* LaNi2Ga2 (space group I4/mmm): r2SCAN+rVV10 volume per atom 17.4 Å³ per atom
* Hf2TaC3 (space group I4/mmm): BEEF-vdW theoretical Eg 0.00 eV